compound; symmetry; system; theory; result; experimental value
trigonal SrZn2Sb2(0001) slab; P-3m1; -; r²SCAN+rVV10; specific surface energy 0.46 J/m²; -
rhombohedral ordered CdSe0.8S0.2; R3m; -; r2SCAN meta-GGA; E_form -0.77 eV atom⁻¹; -
hexagonal Ni3InSn2; P6/mmm; -; r2SCAN meta-GGA; net magnetization 0.00 μ_B/atom; -
chalcopyrite magnesium germanium phosphide; -; element: Mg; an NMR calculation (GIPAW in PBEsol, calibrated on measured shifts); mean shift of ²⁵Mg 74.5 ppm; -
cubic ordered RhIn0.75Ga0.25; Im-3m; -; r²SCAN+rVV10; net magnetization 0.00 μ_B/atom; -
hexagonal indium monosulfide; P63/mmc; -; r2SCAN meta-GGA; E_form -0.71 eV atom⁻¹; InS (Pnnm): formation enthalpy -33.6 kcal/mol, or -0.729 eV/atom (298 K, combustion calorimetry)
monoclinic Ca4ZnO5; C2/m; carriers: both; HSE06 hybrid DFT; "minimum same-k energy spacing between the topmost valence band and the next near the valence band maximum in HSE06 0.02 eV; HSE06 max(⟨me*⟩, ⟨mh*⟩) 2.827 m₀"; -
orthorhombic K2MgO2; Ibam; -; r2SCAN meta-GGA; r2SCAN electronic dielectric constant 2.76; -
orthorhombic Y3Pd2Zn9(1 1 2) slab; Immm; -; r2SCAN meta-GGA; specific surface energy 1.38 J/m²; -
Hg8Bi; I4/mmm; -; r²SCAN+rVV10; "median-to-maximum ratio of the plasma frequencies along the three principal axes 0.86; solar absorptance αs (flat surface) 29 %; visible light transmittance of a film 10 nm thick 17 %; plasmonic quality factor −ε1/ε2 at 532 nm 0.51; optical reflectance for 532 nm light 66 %; difference in reflectivity between polarization directions at a wavelength of 532 nm 7 points"; -
orthorhombic Sc3TiN4; Cmmm; wavelength: 633, thickness: 10; DFT (PBEsol); "a* (redness/greenness) -2; CIE b* -4; chroma 5; solar absorptance αs (flat surface) 57 %; visible light transmittance of a film 10 nm thick 57 %; spectral width of the hyperbolic region 0.00 eV"; -
B2 barium sulfide(2 1 1) slab; -; -; r2SCAN meta-GGA; specific surface energy 0.46 J/m²; -